HSE06 predicts that ordered Ga₀.₂Al₀.₈N in I4/m, No. 87 has a volume of 8 Å3/atom.